According to r²SCAN, rhombohedral CuMg [R-3m, #166] has a resistivity times mean free path along worst axis of 8.56 ×10⁻¹⁶ Ω m².
At the r²SCAN level, orthorhombic AlFe14Ti [Cmmm, #65] shows a resistivity times mean free path along worst axis of 14.2 ×10⁻¹⁶ Ω m² and a spin polarisation of current of 48 %.